Calculated properties

NiPdAl2 (P4/mmm) by r²SCAN => λ at the reflectance dip 570 nm, dip reflectance 26 %
NiVO3 (P-1) by r2SCAN+U => single-crystal elastic constant C44 92.8 GPa, single-crystal elastic constant C55 89.5 GPa, single-crystal elastic constant C66 103 GPa, single-crystal elastic constant C14 -1.6 GPa, single-crystal elastic constant C15 -12.3 GPa, single-crystal elastic constant C16 0.7 GPa
LaPt₃Si (No. 99) by r²SCAN (remark: metallic, and in good metals electrons carry most of the heat) => Pugh's ratio B/G 2.73, longitudinal wave speed cL 4.18 km/s, transverse wave speed cT 2.07 km/s, average sound speed v_avg 2.33 km/s, Debye temp. 261 K, κ_min 0.66 W/(m·K) [measured: Debye temperature 255 K (calorimetric, specific heat)]
Ca₃Ni₄Sn₂ (No. 12) by r²SCAN => bulk modulus 71 GPa
ScTaGa (No. 129) by r²SCAN => per-atom electron population of the occupied Ga(4p) states 2.7, band center ε_4p − EF of occupied Ga states -2.01 eV
ZrPd₆Au₂ (No. 136) by r²SCAN => ⟨V_Bader⟩(Zr) 12.1 Å^3, ⟨V_Bader⟩(Pd) 15.9 Å^3, ⟨V_Bader⟩(Au) 18.0 Å^3
Mn₂Ni₃Ir₃ (No. 47) by r²SCAN => Im ε_inter at ħω = 0.5 eV 140, Im ε_inter at ħω = 0.75 eV 78, Im ε_inter at ħω = 1 eV 58, Im ε_inter at ħω = 1.25 eV 44, Im ε_inter at ħω = 1.5 eV 37, Im ε_inter at ħω = 2 eV 33
InGa₂CrSe₆ (No. 15) by r2SCAN shifted to the HSE06 gap => refractive index at 589 nm in a direction 4° from the a axis 3.41, principal refractive index at 589 nm (16° from b) 3.49, refractive index at 589 nm at 18° to the c axis 3.56
Fr₃Au₄ (No. 63) by r²SCAN => ⟨V_Bader⟩(Fr) 40.5 Å^3, ⟨V_Bader⟩(Au) 31.2 Å^3
V6IrSi (Pm-3) by r²SCAN => Im ε_inter at ħω = 0.5 eV 101, Im ε_inter at ħω = 0.75 eV 49, Im ε_inter at ħω = 1 eV 53, Im ε_inter at ħω = 1.25 eV 58, Im ε_inter at ħω = 1.5 eV 56, Im ε_inter at ħω = 2 eV 33
Sc2VRu5Si2 (P4/mbm) by r²SCAN => net magnetization 0.00 Bohr magnetons per atom
TaCo₂B₂ (No. 139) by r²SCAN => Drude plasma energy ħΩ_p 5.50 eV, Fermi-surface rms average of vF 4.75 ×10⁵ m/s, λ × ρ0 8.42 ×10⁻¹⁶ Ω m², lowest Drude plasma frequency 4.45 eV, maximum plasma frequency 7.16 eV, figure of merit ρλ along the optimal transport axis 5.54 ×10⁻¹⁶ Ω m²
Pd2PtCu2Au2 (C2/m) by r²SCAN => NN Pt–Cu separation 2.70 Å, closest Pd–Pd contact distance 2.71 Å, closest Au–Au contact distance 2.72 Å
Ba₂RhZn (No. 11) by r²SCAN => absorption cross section per particle volume (C_abs/V) for a small sphere immersed in water, 400 to 700 nm 19 μm²/μm³, absorption cross section per particle volume (C_abs/V) for a small sphere immersed in water, 700 to 1350 nm 7.6 μm²/μm³
Zr₄CuGe (No. 97) by r²SCAN => per-atom electron population of the occupied Ge(4p) states 3.2, band center ε_4p − EF of occupied Ge states -2.80 eV
Cs2LiInBi2 (Ibam) by r2SCAN+rVV10 => modulus of rigidity (G) 8.0 GPa, Young's modulus E 20.8 GPa, Poisson ratio (ν) 0.30, ρ 5.85 g/cm3, modulus of hydrostatic compression 17.0 GPa, universal anisotropy factor AU 1.9
Ca₂Ag₂F₇ (No. 12) by r²SCAN => cell volume per atom 18.7 Å3/atom
AgTa₂S₄ (No. 156) by r2SCAN+rVV10 => ⟨V_Bader⟩(Ag) 19.4 Å^3, ⟨V_Bader⟩(Ta) 12.9 Å^3, ⟨V_Bader⟩(S) 21.3 Å^3
Ca₂Ni₃Ge₅ (No. 72) by r²SCAN => Im ε_inter at ħω = 3 eV 12, Im ε_inter at ħω = 5 eV 9.1
La4C2N5 (C2/m) by r²SCAN => real part of the dielectric function at 633 nm 5.7, imaginary part of the relative permittivity at 633 nm 4.9
Bi2Cu3O8 (P21/c) by r2SCAN+U => per-atom electron population of the occupied O(2p) states 4.9, band center ε_2p − EF of occupied O states -3.29 eV
ErPdSn (No. 62) by r²SCAN => Drude plasma energy ħΩ_p 3.91 eV, Fermi-surface rms average of vF 5.63 ×10⁵ m/s, λ × ρ0 18.9 ×10⁻¹⁶ Ω m², lowest Drude plasma frequency 3.54 eV, maximum plasma frequency 4.40 eV, figure of merit ρλ along the optimal transport axis 14.7 ×10⁻¹⁶ Ω m²
Ca2MgAl2 (Immm) by r²SCAN => calcium electric field gradient (Vzz) -1.10 ×10²¹ V/m², Ca quadrupolar asymmetry parameter ηQ 0.37, modulus of the calcium nuclear quadrupole coupling e²Qq/h 1.08 MHz, highest pure quadrupole resonance frequency of calcium 0.228 MHz, magnesium electric field gradient (Vzz) 1.85 ×10²¹ V/m², Mg quadrupolar asymmetry parameter ηQ 0.15
Sr₃BN₃ (No. 123) by r2SCAN shifted to the HSE06 gap => calculated absorption onset relative to the band gap 0.56 eV, photon energy hν at the 10 per micron onset of direct absorption 2.76 eV, direct optical absorption coefficient α at λ = 589 nm 2.3 per μm, ideal solar cell efficiency for a 0.5 μm thick absorber with direct absorption only 17.6 %